We ran r2SCAN+rVV10 on Ag₂Bi₃Sr₃ (No. 63) and found that its reflectance (450 nm) is 48 %, its reflectance (550 nm) is 41 %, its reflectance (633 nm) is 41 % and its reflectance (650 nm) is 40 %.

When Rb3Cu8S6 (C2/m) is calculated with DFT-r2SCAN, the reflectance (450 nm) is 26 %, the reflectance (550 nm) is 22 %, the reflectance (633 nm) is 21 % and the reflectance (650 nm) is 21 %.

When Pd₄PtSc₅ (No. 123) is calculated with DFT-r2SCAN, the reflectance (450 nm) is 20 %, the reflectance (550 nm) is 42 %, the reflectance (633 nm) is 60 % and the reflectance (650 nm) is 63 %.

When BiLa₃Te₂ (No. 65) is calculated with r2SCAN+rVV10, the reflectance (450 nm) is 28 %, the reflectance (550 nm) is 26 %, the reflectance (633 nm) is 27 % and the reflectance (650 nm) is 26 %.

We ran DFT-r2SCAN on Ba₂Ga₄Rh₅ (No. 69) and found that its reflectance (450 nm) is 44 %, its reflectance (550 nm) is 49 %, its reflectance (633 nm) is 53 % and its reflectance (650 nm) is 54 %.

When Ni2CoSe6 (C2/m) is calculated with r2SCAN+rVV10, the reflectance (450 nm) is 54 %, the reflectance (550 nm) is 51 %, the reflectance (633 nm) is 51 % and the reflectance (650 nm) is 51 %.

We ran DFT-r2SCAN on AlNi₂Zr₂ (No. 127) and found that its reflectance (450 nm) is 53 %, its reflectance (550 nm) is 56 %, its reflectance (633 nm) is 54 % and its reflectance (650 nm) is 55 %.

We ran DFT-r2SCAN on BaGaNi (No. 14) and found that its reflectance (450 nm) is 47 %, its reflectance (550 nm) is 46 %, its reflectance (633 nm) is 48 % and its reflectance (650 nm) is 49 %.

When Au₅Pd₅Pt₂ (No. 12) is calculated with DFT-r2SCAN, the reflectance (450 nm) is 56 %, the reflectance (550 nm) is 62 %, the reflectance (633 nm) is 66 % and the reflectance (650 nm) is 67 %.

We ran DFT-r2SCAN on PtScZn₁₁ (No. 12) and found that its reflectance (450 nm) is 57 %, its reflectance (550 nm) is 55 %, its reflectance (633 nm) is 61 % and its reflectance (650 nm) is 63 %.

We ran DFT-r2SCAN on Mg₂Sn₉Sr₃ (No. 71) and found that its reflectance (450 nm) is 65 %, its reflectance (550 nm) is 65 %, its reflectance (633 nm) is 64 % and its reflectance (650 nm) is 64 %.

When Cu₂InS₄Zn (No. 121) is calculated with DFT-r2SCAN, the reflectance (450 nm) is 20 %, the reflectance (550 nm) is 13 %, the reflectance (633 nm) is 10 % and the reflectance (650 nm) is 11 %.

We ran DFT-r2SCAN on Zr6As2N (C2/m) and found that its reflectance (450 nm) is 51 %, its reflectance (550 nm) is 52 %, its reflectance (633 nm) is 53 % and its reflectance (650 nm) is 53 %.

We ran DFT-r2SCAN on Ca5AgSn4 (P4/mmm) and found that its reflectance (450 nm) is 39 %, its reflectance (550 nm) is 60 %, its reflectance (633 nm) is 69 % and its reflectance (650 nm) is 71 %.

We ran DFT-r2SCAN on CrMnMoV (No. 216) and found that its reflectance (450 nm) is 58 %, its reflectance (550 nm) is 58 %, its reflectance (633 nm) is 58 % and its reflectance (650 nm) is 58 %.

We ran DFT-r2SCAN on Fe6GaGe (P4/mmm) and found that its reflectance (450 nm) is 52 %, its reflectance (550 nm) is 66 %, its reflectance (633 nm) is 69 % and its reflectance (650 nm) is 68 %.

We ran DFT-r2SCAN on Pd₇Zr₃ (No. 12) and found that its reflectance (450 nm) is 55 %, its reflectance (550 nm) is 52 %, its reflectance (633 nm) is 50 % and its reflectance (650 nm) is 51 %.

When Mg2Pd2Pt4P (I4/mmm) is calculated with DFT-r2SCAN, the reflectance (450 nm) is 52 %, the reflectance (550 nm) is 55 %, the reflectance (633 nm) is 59 % and the reflectance (650 nm) is 58 %.

We ran DFT-r2SCAN on AuCs₄Se (No. 141) and found that its reflectance (450 nm) is 16 %, its reflectance (550 nm) is 9 %, its reflectance (633 nm) is 6 % and its reflectance (650 nm) is 6 %.

When Pd₅RhZn₆ (No. 65) is calculated with DFT-r2SCAN, the reflectance (450 nm) is 50 %, the reflectance (550 nm) is 53 %, the reflectance (633 nm) is 57 % and the reflectance (650 nm) is 57 %.

We ran DFT-r2SCAN on GaMgSn₄ (No. 14) and found that its reflectance (450 nm) is 82 %, its reflectance (550 nm) is 82 %, its reflectance (633 nm) is 82 % and its reflectance (650 nm) is 82 %.

We ran DFT-r2SCAN on InPd₉Sb₂ (No. 123) and found that its reflectance (450 nm) is 64 %, its reflectance (550 nm) is 65 %, its reflectance (633 nm) is 66 % and its reflectance (650 nm) is 66 %.

We ran DFT-r2SCAN on LaYIr2Ge4 (Immm) and found that its reflectance (450 nm) is 45 %, its reflectance (550 nm) is 41 %, its reflectance (633 nm) is 42 % and its reflectance (650 nm) is 43 %.

We ran DFT-r2SCAN on CrGa₃Ti₄ (No. 139) and found that its reflectance (450 nm) is 55 %, its reflectance (550 nm) is 56 %, its reflectance (633 nm) is 58 % and its reflectance (650 nm) is 59 %.